With r2SCAN+rVV10, we obtain for an F atom (bonded to 2 Mg of the surface) of reacted XeF2 (split into Xe (with no bond to the surface) and 2 × F (on Mg)) on clean (100) surface of MgO (coverage 0.71 per nm²) (remark: other products may be lower) a min. F-Mg bond length (to surface) of 1.96 Å, a longest F–Mg bond length to the surface of 2.05 Å and a vertical distance above the highest heavy atom of the adsorbate-free surface of 2.0 Å.